Computed values

We ran r²SCAN on a (001)-oriented LiHf2N3 surface [Cmcm, no. 63] and found that its surface energy is 1.20 J/m2.

When a (110)-oriented ScNi4Sn surface [F-43m, no. 216] (nonmagnetic calculation) is calculated with r²SCAN, the surface energy is 1.77 J/m2.

We ran r²SCAN on a (21-30)-oriented Sc6MnBi2 surface [P-62m, no. 189] and found that its surface energy is 1.04 J/m2.

When a (102)-oriented HgBeSe2 surface [I-42d, no. 122] is calculated with r²SCAN+rVV10, the surface energy is 0.46 J/m2.

We ran r²SCAN on a (110)-oriented Sr2Ga2S5 surface [Pbca, no. 61] and found that its surface energy is 0.59 J/m2.

When a (0001)-oriented InSiS3 surface [P-31m, no. 162] is calculated with r²SCAN, the surface energy is 0.03 J/m2.

When a (100)-oriented ordered Cd0.2Zn0.8Te surface [I-4, no. 82] is calculated with r²SCAN+rVV10, the surface energy is 0.52 J/m2.

We ran r²SCAN on a (100)-oriented SrSi2B2O8 surface [Pnma, no. 62] and found that its surface energy is 0.68 J/m2.

We ran r²SCAN+rVV10 on a (10-17)-oriented KScS2 surface [R-3m, no. 166] and found that its surface energy is 0.60 J/m2.

We ran r²SCAN on a (001)-oriented CrTi3Te6 surface [C2/m, no. 12] and found that its surface energy is 0.33 J/m2.

When a (12-32)-oriented Mg3WO6 surface [R-3, no. 148] is calculated with r²SCAN+U, the surface energy is 1.18 J/m2.

We ran r²SCAN on a (111)-oriented half-Heusler zirconium nickel stannide surface (nonmagnetic calculation) and found that its surface energy is 1.89 J/m2.

We ran r²SCAN on a (001) slab of LiYMo2O8 (lithium yttrium double molybdate) [P-1, no. 2] and found that its surface energy is 0.26 J/m2.

We ran r²SCAN on the (11-2) surface of Ag2ZnSiSe3S [Cm] and found that its surface energy is 0.38 J/m2.

When the (110) surface of Ba2CoO3 [Immm] is calculated with r²SCAN+rVV10, the surface energy is 0.75 J/m2.

We ran r²SCAN on a (0001)-oriented BaSrV4N8 surface [P-31m, no. 162] (remark: may be polar) and found that its surface energy is 1.44 J/m2.

When a (001) slab of Tm-123 (Tm-123) is calculated with r²SCAN, the surface energy is 0.74 J/m2.

When the (221) surface of Ag2CdGeTe3S [Cm] is calculated with r²SCAN+rVV10, the surface energy is 0.40 J/m2.

We ran r²SCAN+rVV10 on a (11-1)-oriented ZnAl2Se2S2 surface [C2, no. 5] (remark: may be polar) and found that its surface energy is 0.72 J/m2.

We ran r²SCAN+U on a (111) slab of mariinskite (beryllium chromite) (remark: may be polar) and found that its surface energy is 2.09 J/m2.

When a (130)-oriented K2SnTe2 surface [Cmc21, no. 36] is calculated with r²SCAN+rVV10 (remark: perhaps lowered by a distortion), the surface energy is 0.30 J/m2.

When a (10-12)-oriented Ca2CdO3 surface [P-3m1, no. 164] is calculated with r²SCAN, the surface energy is 0.77 J/m2.

When the (001) surface of MgHf2N3 [Immm] is calculated with r²SCAN, the surface energy is 1.52 J/m2.

We ran r²SCAN on the (100) surface of B20 RhSi [P213] and found that its surface energy is 1.52 J/m2.